Crystal  Space group  Case  Method  Result  measured
triclinic AgLiCdSiSe3S  P1  -  DFT-r2SCAN  conduction-band effective mass 0.21 m0  -
BaIr2PdGa4  R-3m  neutral Pd vacancy, 32-atom cell  r2SCAN+SOC  near-Fermi-level density of states (DOS, window half-width ≈ 0.4 eV) 0.393 states/eV per atom  -
tetragonal UPdSb2  P4/nmm  -  mTASK  near-Fermi-level density of states (DOS, window half-width ≈ 0.4 eV) 0.726 states/eV per atom; maximum atom-resolved spin moment 2.338 Bohr magnetons  -
tetragonal CaTaNO2(100)  I4/mcm  10.9 Å film  DFT-HSE06  calculated Eg 2.8 eV  bulk CaTaNO2 (Pnma): optical gap 2.4 eV (powder, diffuse reflectance onset)